{"compound": "CsK2TiF6", "space_group": "P2_1/c", "method": "r2SCAN+U", "F 2p orbital occupancy per atom": 5.7, "occupied F 2p band centre relative to the VBM [eV]": -5.49}
{"compound": "Rb3ReO5", "space_group": "P3_121", "method": "r²SCAN", "Rb 4p orbital occupancy per atom": 6.0, "occupied Rb 4p band centre relative to the VBM [eV]": -9.25, "Re 5d orbital occupancy per atom": 3.9, "occupied Re 5d band centre relative to the VBM [eV]": -4.47, "O 2p orbital occupancy per atom": 4.9, "occupied O 2p band centre relative to the VBM [eV]": -1.92}